Simulation summary

Crystal	Space group	Case	experiment	Functional	Remark	Result
rhombohedral ordered AlP<sub>0.5</sub>As<sub>0.5</sub>	R3m	(0001)-plane biaxial strain: +3%, cell clamped out of plane	-	PBE+D3(BJ)	-	calculated bandgap 1.47 eV
orthorhombic TiWCu<sub>3</sub>Ni<sub>3</sub>	Pmm2	-	-	rSCAN	doubtful: it includes the strain energy of another functional's geometry	enthalpy of formation 0.12 eV per atom
trigonal ordered Sn<sub>0.25</sub>Si<sub>0.75</sub>	P3m1	-0.8% biaxial strain parallel to (0001)	-	DFT-PBE	-	total energy per atom referenced to zero strain 1.584 meV atom⁻¹; mean in-plane stress (negative in compression) -1.300 GPa
hexagonal Pd<sub>6</sub>GeSi<sub>2</sub>	P-6	ε_[0001] = -1%, uniaxial	-	SCAN	doubtful: the k-mesh, or the interpolation on it, may be too coarse	mean density of states in a window of roughly ±0.2 eV centred on E<sub>F</sub> 0.196 states/eV per atom
tetragonal Na<sub>2</sub>MnZnSb<sub>2</sub>	P-4m2	(001)-plane biaxial strain: +3%, cell clamped out of plane	-	DFT-PBE	-	average nearest-neighbor distance ⟨d<sub>NN</sub>⟩ 2.975 Å; shortest bond length from Sb to its first coordination sphere 2.800 Å; maximum first-shell bond length around antimony 2.800 Å
rock salt nickel monoxide	-	in the MnO lattice	unstrained NiO (rock salt, Fm-3m): band gap = 3.7 eV	RPBE	doubtful: the gap is so narrow that the bands may be crossed or inverted	calculated bandgap 0.13 eV
orthorhombic LaYV<sub>2</sub>O<sub>6</sub>	Pmn2<sub>1</sub>	-	-	SevenNet-0 (machine-learned potential)	-	lowest ω<sub>opt</sub>(Γ) (< 0 if imaginary) 77.70 cm-1
rhombohedral indium gallium zinc oxide	R3m	-	-	DFT-PBE	-	lowest ω<sub>opt</sub>(Γ) (< 0 if imaginary) 85.76 cm-1
fluorite-type cobalt disilicide	-	+2% biaxial strain parallel to (001)	-	DFT (LDA)	without LO-TO splitting	highest Γ-point phonon frequency 366 cm-1
TaWN2	Imm2	-	-	DFT-r2SCAN	-	enthalpy of formation -0.78 eV per atom
Pb3ZrTi2O9	Pmm2	-0.75% uniaxial strain along [100]	-	MACE-MPA-0 (machine-learned potential)	doubtful: it relaxed to a cell whose proportions differ from the given one's by over 8%	total energy per atom referenced to zero strain 0.273 meV atom⁻¹; uniaxial stress (+ tensile, − compressive) -0.787 GPa
corundum-type Mg<sub>4</sub>Ta<sub>2</sub>O<sub>9</sub>	-	-1.2% biaxial strain parallel to (11-20)	-	DFT-PBEsol	-	total energy per atom referenced to zero strain 3.100 meV atom⁻¹; mean in-plane stress (negative in compression) -3.626 GPa